## tetragonal TlInCd₂F₄Cl₂ in I4mm
HSE06+BSE results
n_BSE(589 nm): 2.125

## tetragonal Zr₄PdAg intermetallic in I422
DFT (PBEsol) results
E_f: -0.25 eV per atom

## SrMn2P2 in P-3m1
PBEsol+SOC results
magnetization M: 0.70 μB per atom

## ScZnNiIn in F-43m
MACE-MPA-0 (machine-learned potential) results
remark: without LO-TO splitting
maximum zone-center phonon frequency (no LO-TO splitting): 205 1/cm

## rhombohedral Pb₅Ge₂S₅Se₂ in R3m
LC-ωPBE+SOC results
theoretical lowest direct band-gap energy E_dir: 4.220 eV

## orthorhombic La₂InGa₃Al₄ intermetallic in Amm2
DFT (PBEsol) results
bulk modulus B_0: 75 GPa

## orthorhombic PNO₂F₆ in Cmmm
DFT (LDA) results
remark: doubtful: it includes the strain energy of another functional's geometry
E_f: -2.06 eV per atom

## cubic MgLuScIn intermetallic in F4̄3m
hybrid DFT (HSE06) results
theoretical band gap: 0.00 eV

## monoclinic Ba₃SrCaO₅ (barium strontium calcium oxide) in Cm
DFT (PBEsol) results
remark: doubtful
hole conductivity effective mass (directional harmonic mean): 1.035 m_e

## cubic ZrRuNiAl intermetallic in F4̄3m
PET-OMat-S (machine-learned potential) results
E_f: -0.60 eV per atom

## rhombohedral ZnHgTi₂O₆ (zinc mercury titanium oxide) in R3
CAM-B3LYP results
remark: doubtful: the cell and its end members may not have kept one structure
enthalpy of mixing ΔH_mix from the R3̄ end members ZnTiO₃ and HgTiO₃: 19.45 meV per atom

## tetragonal Y₂TiRh₃ intermetallic in P4/mmm
DFT (PBEsol) results
DOS within ~0.2 eV of E_F: 0.677 states/eV per atom
G_VRH: 42.30 GPa
VRH-averaged elastic modulus E: 115.2 GPa
C11: 199.2 GPa
C12: 102.2 GPa
C13: 111.7 GPa